Formula & Symmetry & Case & Functional & Remark & Top optical phonon [cm⁻¹] \\
\hline
CsAcSeTe & R3m & -1.6% uniaxial strain along [0001] & r2SCAN meta-GGA & without LO-TO splitting & 129 \\
orthorhombic GaAl$_{3}$P$_{2}$As$_{2}$ & Pmm2, #25 & - & r2SCAN meta-GGA & without LO-TO splitting & 448 \\
CsCl-type potassium hydride & Pm$\bar{3}$m, #221 & (001) in-plane biaxial strain of -1.2% & HSE06 hybrid DFT & without LO-TO splitting & 422 \\
BiO2 & C2/c & +1% uniaxial strain along [001] & r2SCAN meta-GGA & without LO-TO splitting & 659 \\
ScB3N4 & P-4m2 & on the lattice of AlB3N4 & DFT (PBEsol) & without LO-TO splitting & 1160 \\
tetragonal RuMoNb$_{2}$ & P4/mmm, #123 & - & DFT-LDA & without LO-TO splitting & 256 \\
hexagonal tungsten carbide & - & (11$\bar{2}$0) in-plane biaxial strain of -1.5% & HSE06 hybrid DFT & without LO-TO splitting & 676 \\
chalcopyrite TlAgSe$_{2}$ & - & (100) in-plane biaxial strain of -1.5% & DFT (PBEsol) & without LO-TO splitting & 179 \\